According to HSE06 hybrid DFT, Pb3S2Se [P-3m1] has a calculated VBM–CBM gap of 0.84 eV.
At the HSE06 hybrid DFT level, Cd3S2Te [Imm2, no. 44] shows a calculated VBM–CBM gap of 1.38 eV.
According to HISS, TaTiSi4 [C2/m] (on the lattice of ZrTiSi4) has a calculated VBM–CBM gap of 0.00 eV.
At the TPSS level, MgCdPb2Sb4 [I-4, no. 82] shows a calculated VBM–CBM gap of 0.00 eV.
At the OFR2 level, CaCu2Sn2 [C2/m, no. 12] shows a calculated VBM–CBM gap of 0.00 eV.
According to evGW@r²SCAN, SrCaF4 [P4/mmm, no. 123] has a calculated VBM–CBM gap of 11.61 eV.
According to HSE06 hybrid DFT, AlIn2Te2S2 [Cm, no. 8] has a calculated VBM–CBM gap of 0.00 eV.
According to HSE06 hybrid DFT, CuHg2InSe4 [I-4, no. 82] has a calculated VBM–CBM gap of 0.30 eV.